[r2SCAN+rVV10] Cl2N2Pb in C2/m: field gradient Vzz (Cl) = -2.44 ×10²¹ V/m², field gradient's asymmetry (Cl) = 0.06, quadrupole coupling size (Cl) = 4.82 MHz, highest NQR line (Cl) = 2.41 MHz
[DFT-r2SCAN] Ta5VRu6 in Immm: field gradient Vzz (V) = -0.71 ×10²¹ V/m², field gradient's asymmetry (V) = 0.64, quadrupole coupling size (V) = 0.891 MHz, highest NQR line (V) = 0.183 MHz
[DFT-r2SCAN] Cu3GeSr2 in Fmmm: field gradient Vzz (Ge) = 1.52 ×10²¹ V/m², field gradient's asymmetry (Ge) = 0.25, quadrupole coupling size (Ge) = 7.18 MHz, highest NQR line (Ge) = 1.19 MHz
[r2SCAN+rVV10] NpS8Tl3U3 in R-3m: field gradient Vzz (Tl) = -5.35 ×10²¹ V/m², field gradient's asymmetry (Tl) = 0.27
[r2SCAN+rVV10] In3PTe3 in Pmn21: field gradient Vzz (P) = -0.76 ×10²¹ V/m², field gradient's asymmetry (P) = 0.98
[r2SCAN+rVV10] AgBaS4V in P2_1/m: field gradient Vzz (Ag) = -8.91 ×10²¹ V/m², field gradient's asymmetry (Ag) = 0.54, field gradient Vzz (Ba) = -5.62 ×10²¹ V/m², field gradient's asymmetry (Ba) = 0.18, quadrupole coupling size (Ba) = 32.1 MHz, highest NQR line (Ba) = 16.1 MHz
[DFT-r2SCAN] AsCa2Ni4Sb3 in P-4m2: field gradient Vzz (Ca) = 0.43 ×10²¹ V/m², field gradient's asymmetry (Ca) = 0.58, quadrupole coupling size (Ca) = 0.428 MHz, highest NQR line (Ca) = 0.089 MHz, field gradient Vzz (As) = -12.1 ×10²¹ V/m², field gradient's asymmetry (As) = 0.00
[DFT-r2SCAN] TaV2Sb in P42/mmc: field gradient Vzz (Ta) = -5.13 ×10²¹ V/m², field gradient's asymmetry (Ta) = 0.09, quadrupole coupling size (Ta) = 393 MHz, highest NQR line (Ta) = 84.2 MHz, field gradient Vzz (V) = -2.47 ×10²¹ V/m², field gradient's asymmetry (V) = 0.99
[r2SCAN+rVV10] Rb3Bi2As in C2/c: field gradient Vzz (Bi) = -96.6 ×10²¹ V/m², field gradient's asymmetry (Bi) = 0.73, quadrupole coupling size (Bi) = 986 MHz, highest NQR line (Bi) = 157 MHz, field gradient Vzz (As) = -24.6 ×10²¹ V/m², field gradient's asymmetry (As) = 0.75
[DFT-r2SCAN] Mg2Rh4AlSi in P4/mmm: field gradient Vzz (Si) = 0.09 ×10²¹ V/m², field gradient's asymmetry (Si) = 0.00
[DFT-r2SCAN] Ac2Cs2IrO7 in R-3c: field gradient Vzz (Cs) = -14.5 ×10²¹ V/m², field gradient's asymmetry (Cs) = 0.00, quadrupole coupling size (Cs) = 1.20 MHz, highest NQR line (Cs) = 0.258 MHz, field gradient Vzz (Ac) = -18.7 ×10²¹ V/m², field gradient's asymmetry (Ac) = 0.06
[DFT-r2SCAN] SrZnGe in P-6m2: field gradient Vzz (Sr) = -2.08 ×10²¹ V/m², field gradient's asymmetry (Sr) = 0.00, quadrupole coupling size (Sr) = 15.4 MHz, highest NQR line (Sr) = 2.56 MHz, field gradient Vzz (Zn) = 8.98 ×10²¹ V/m², field gradient's asymmetry (Zn) = 0.00